We ran PBEsol on fluorine interstitial impurity at the Σ75 asymmetric boundary in bcc molybdenum ((3 4̄ 0)/(2 1̄1 10), 52.2° misorientation) (number 16 of 129 candidate sites, most stable first, ranked by a machine-learned force field, solute areal density 0.67 nm⁻²) (remark: not checked against measurements) and found that its energy of segregation from the most favorable bulk Mo site (negative for exothermic segregation) is -2.48 eV.